Computed values

1. Al8 Na5 Ni5 O24 (Amm2, no. 38): DFT-r2SCAN bulk modulus K 103 GPa